Formula, Space group, System, Theory, Remark, Result
O-deficient orthorhombic Pca2_1 HfO2 with uncompensated vacancies on 1.56% of the O sites, -, "stress-free Hf32O63 cell, monodomain, 1 = long axis, 3 = polarization direction with fluorite as the nonpolar reference", LDA, not checked against measurements, "piezoelectric coefficient d33 -3.1 pm/V; piezoelectric coefficient d31 -1.1 pm/V; piezoelectric coefficient d32 -1.8 pm/V; piezoelectric coefficient d15 -1.5 pm/V; piezoelectric coefficient d24 7.4 pm/V; d33,f piezo coefficient of a clamped thin film (c-axis direction) -4.15 pm/V"
SiClCH2CHCH2* decomposition to CH2CHCH2* + SiCl* on an Si-terminated IrSi(011) slab with axes labelled so that b < a < c, -, -, RPBE//rev-vdW-DF2, not checked against measurements, reaction energy with each species adsorbed separately -0.11 eV
low quartz (silicon dioxide), -, "O-site vacancy complexed with substitutional As on the Si site, overall spin moment 1 μB when the defect charge is +2, 0 μB when it is +1, metastable arrangement when it is +2", HSE06, such energies were too low in their lab check, vertical emission energy for radiative electron capture at charge state +2 5.87 eV; optical ionization energy (vertical) for hole detrapping from charge +2 1.95 eV
abstraction CoCl2(g) + H(g) → CoCl(g) + HCl(g), -, -, ωB97M-V//ωB97X-D3(BJ), this method missed its lab check on transition metals' reaction enthalpies, Δ_rH(298 K) -39.9 kJ/mol; ΔG_r at 1 bar and 100 °C -51.7 kJ/mol; ΔG_r at 1 bar and 200 °C -55.1 kJ/mol; ΔG_r at 1 bar and 300 °C -58.3 kJ/mol; ΔG_r at 1 bar and 400 °C -61.3 kJ/mol
a free-standing (101) film of 10 cation layers cut from polar orthorhombic (Pca21) Hf0.5Zr0.5O2, -, "polar axis c, Hf and Zr in alternate planes, bare", r2SCAN+rVV10, not checked against measurements, "distance between cation planes 1 and 2, counting from the positively polarised side 1.347 Å; distance between cation planes 2 and 3, counting from the positively polarised side 2.060 Å; distance between cation planes 3 and 4, counting from the positively polarised side 1.716 Å; distance between cation planes 4 and 5, counting from the positively polarised side 1.852 Å; distance between cation planes 5 and 6, counting from the positively polarised side 1.834 Å; distance between cation planes 6 and 7, counting from the positively polarised side 1.822 Å"
reaction Rh(C2H4)2(Cp)* → Rh(cyclo[CCHCHCHCH])(C2H4)2* + H* on Rh(111) precovered with 3.8 NH per nm², -, periodic surface cell of 1.57 square nanometres, harmonic transition-state theory on optB88-vdW//rev-vdW-DF2, "the same calculation in rev-vdW-DF2 missed its lab check on clean surfaces' barriers; may be too fast, as any rise to the separated fragments isn't counted", log10 of the forward rate constant in s⁻¹ at 200 °C 7.3; log10 of the forward rate constant in s⁻¹ at 300 °C 8.3; log10 of the forward rate constant in s⁻¹ at 400 °C 9.0
the gas-phase ion-pair formation e⁻ + InMe(AsH3) → InMe⁻ + AsH3⁺ + e⁻, -, -, CCSD(T)//ωB97X-D3(BJ), not checked against measurements, 0 K thermochemical threshold energy 9.64 eV
tetragonal TiAl (titanium aluminide), P4/mmm, 1/6[11-2](111) slip, PBEsol on r2SCAN geometries, not checked against measurements, "unstable stacking energy, atoms relaxed only perpendicular to the fault plane 338 mJ/m²; generalised stacking fault energy at complete slip, with relaxation restricted to the normal direction 181 mJ/m²"
O2 dissociation (O2* → 2 O*) on Ru(0001) with 1.9 preadsorbed acac ligands per nm², -, "1.59 nm² cell, acac: acetylacetonate", optB88-vdW//rev-vdW-DF2, not checked against measurements; an adsorbed state may be short-lived, reaction energy with each species adsorbed separately -3.20 eV
cubic ZrN (zirconium mononitride), Fm-3m, "substitutional Co on the Zr site, Δμ_i ≤ 0 and vacancy E_f ≥ 0 as the only bounds on the rich limits, no limits from other compounds", PBEsol on r2SCAN geometries, not checked against measurements, "E_sol(Co), Zr-rich, μ_Co = E_bulk(Co) 4.04 eV; E_sol(Co), N-rich, μ_Co = E_bulk(Co) 1.07 eV"
"OH/H-terminated Si(100)-(2×1) (one of each per dimer, all OH on the same side of the dimer row)", -, "C atom (in CO; bonded to O, and to 2 Si of the surface) of reacted CO (inserted into a surface Si-Si bond), areal coverage of 0.85 per square nanometer", PBEsol ΔSCF on r2SCAN+rVV10 geometries, "not checked against measurements; other products may be lower; less sure, as electrons probably drifted into a level that the hole pulls down", C 1s XPS chemical shift referenced to the C atom bonded to O in the free CO molecule -6.56 eV
amorphous In-Ga oxide (In:Ga = 3:1), -, nearest metal to an H on metal at interstitial H (charge -1), HSE06 ΔSCF on r2SCAN geometries, "not checked against measurements; a learned potential made the glass; without the cell's charged background, about 0.2 eV higher per unit of positive charge; some sites aren't minima in HSE06; some sites include a lasting rearrangement of the glass; most sites probably have a lower form", "ΔE_B(In 3d) relative to the In average in the defect-free film (mean of 13 sites where the atom is In) -0.30 eV; lowest shift in In 3d core-electron binding energy (ΔCEBE) among 13 indium sites, measured from the indium mean in the defect-free film -0.61 eV; In 3d core-level binding energy shift relative to the In average in the defect-free film (maximum over 13 sites where the atom is In) 0.12 eV; average In 3d BE shift for the 4 sites with 4 O and 1 H nearest neighbors (vs. the In mean in the defect-free film) -0.04 eV; average In 3d BE shift for the 8 sites with 5 O and 1 H nearest neighbors (vs. the In mean in the defect-free film) -0.43 eV"
gaseous SbCl5⁻, -, "doublet, anion of: antimony pentachloride", ωB97X-D3(BJ), -, Hirshfeld partial charge on antimony 0.43 e; minimum Hirshfeld charge on a single Cl atom -0.31 e; maximum Hirshfeld atomic charge q_max(Cl) -0.20 e; Hirshfeld spin population on the Sb atom 0.30; lowest Hirshfeld spin population on a single Cl atom 0.02; highest Hirshfeld spin population among the chlorine atoms 0.17
cubic TiN (titanium mononitride), Fm-3m, "one He atom captured by the N monovacancy, helium with 3 Ti and 3 N in its coordination shell", r2SCAN, "rough, from a coarse k-mesh", defect relaxation volume 4.2 Å^3
Li2Si, R-3m, r2SCAN structure, LAK + Boltzmann transport with a constant relaxation time, the same calculation in r2SCAN missed its lab check on Hall coefficients for a constant mean free path; so anisotropic that a polycrystal's value can lie far from the mean, "295 K ordinary Hall coeff. (low field, B along a, − for electrons, + for holes) -3.26 ×10⁻¹⁰ m³/C; weak-field ordinary Hall constant at 295 K for a c-axis field (positive if hole-like) -0.662 ×10⁻¹⁰ m³/C; orientation-averaged normal Hall coefficient at 295 K (low field, negative for n-type conduction) -2.40 ×10⁻¹⁰ m³/C"
As2Se3, C2/m, "Si on As's site, on the 4i site with 6 Se neighbours at a mean 2.68 Å", r2SCAN+rVV10, -, "shortest Si–Se separation, defect charge +1 2.42 Å; magnitude of the Si displacement from its lattice site for defect charge +1 0.07 Å"
amorphous In-Ga-Zn-O (In:Ga:Zn = 1:2:1), -, "O atom (neighbours Zn at 1.98 Å (which has 5 O), Ga at 2.01 Å (5 O), In at 2.18 Å (5 O), In at 2.25 Å (5 O); 2.79 Å from the defect) at an O vacancy (charge +2; the missing O was bonded to 3 In; nearest metals In at 2.3 Å, In at 2.5 Å, In at 2.7 Å, Ga at 3.3 Å and Ga at 3.9 Å)", r2SCAN with half a core hole, such values missed their lab check; a learned potential made the glass, O K-edge absorption onset shift relative to the same atom without the defect -1.22 eV; O K-edge XAS spectral centroid relative to that of the same atom in the absence of the defect -0.40 eV
gaseous ReI, -, name: rhenium monoiodide, ωB97M-V//ωB97X-D3(BJ), a ground state's spin is unsure, E(cation//cation) − E(cation//neutral) -0.14 eV; E(anion//anion) − E(anion//neutral) -0.08 eV
Ti2GeC MAX phase, P63/mmc, r2SCAN structure, r2SCAN + Boltzmann transport with a constant mean free path, this method missed its lab check, apparent carrier concentration from the magnitude of the mean Hall coefficient at 295 K 3.58 ×10²² cm⁻³; Hall mobility μ_H at 295 K per nanometer of mean free path 1.39 cm²/Vs
amorphous In-Zn oxide (In:Zn = 5:1), -, "O atom (bonded to 2 In and 2 Zn; 3.95 Å from the defect) at interstitial H (charge +1; as a hydroxyl; nearest metals In at 2.6 Å, In at 2.7 Å, In at 2.7 Å, In at 2.8 Å and In at 3.0 Å)", r2SCAN, "not checked against measurements; a learned potential made the glass; without the cell's charged background, about 0.2 eV higher per unit of positive charge; with the core hole its sign may differ", initial-state chemical shift of the O 1s binding energy from its mean in the defect-free film -0.03 eV; initial-state oxygen 1s core-electron binding energy minus that of the same atom without the defect 0.04 eV
Si0.5Ge0.5(100)-(2×1):H with one H per dimer atom, -, "S atom (in F4S, which has no bond to the surface; bonded to 4 F) of reacted SF6 (split into F4S (with no bond to the surface) and 2 × F (on Si)), areal coverage of 0.82 per square nanometer", r2SCAN+rVV10, one random arrangement of the alloy; other products may be lower, S-F bond length (min) 1.56 Å; largest bond length d(S–F) 1.69 Å; z coordinate relative to the highest non-hydrogen atom of the slab without adsorbate 3.1 Å
"2H-MoSe2:Ta (P63/mmc, 12.5% Mo-site substitution, [Ta] = 2.0×10²¹ cm⁻³)", -, "layered crystal in bulk form, neutral dopant superlattice, r2SCAN+rVV10 cell parameters of the undoped host, SOC excluded", LAK on r2SCAN+rVV10 geometries, not checked against measurements, total magnetization per dopant atom 0.37 μB; μ(Ta) 0.04 μB; mag. moment on the atoms bonded to Ta 0.01 μB
polar orthorhombic hafnia, Pca21, "substitutional F on the O site, O site surrounded by 3 Hf atoms averaging 2.10 Å away, m_tot(q = 0) = 1 μB, m_tot(q = -1) = 0 μB, q = 0 not in its ground-state configuration", DD-r2SCAN, one charge is never the lowest (negative U); such values missed their lab check, "Franck–Condon relaxation energy in charge state 0 after a vertical transition from charge state -1 1.43 eV; Huang-Rhys parameter for charge state 0, from the relaxed geometry of charge state -1 63; ħΩ (charge 0, 0/-1 configuration coordinate) 19 meV; Franck–Condon relaxation energy in charge state -1 after a vertical transition from charge state 0 1.02 eV; Huang-Rhys parameter for charge state -1, from the relaxed geometry of charge state 0 38; ħΩ (charge -1, 0/-1 configuration coordinate) 21 meV"
amorphous In-Ga-Zn-O (In:Ga:Zn = 2:1:1), -, "O atom (bonded to 1 In, 1 Ga and 2 Zn; 3.53 Å from the defect) at interstitial H (charge -1; as a hydroxyl; nearest metals Zn at 2.5 Å, Zn at 2.6 Å, In at 2.6 Å, In at 2.8 Å and Ga at 2.8 Å)", HSE06 on r2SCAN geometries, "such values missed their lab check; a learned potential made the glass; metals trap two of the electrons, and in HSE06 such forms are almost never as stable as charge +1; includes a lasting rearrangement of the glass", electric quadrupole coupling constant C_Q of the O-17 nucleus 4.47 MHz